Calculated properties

compound & space group & method & a-axis length [angstrom] & unit-cell parameter c [angstrom] & density ρ [g/cm³] & average nearest-neighbor distance [angstrom] & shortest interatomic distance [angstrom] \\
\hline
NiRu intermetallic & P4/mmm & DFT-PBE & 2.595 & 3.676 & 10.71 & 2.595 & 2.595 \\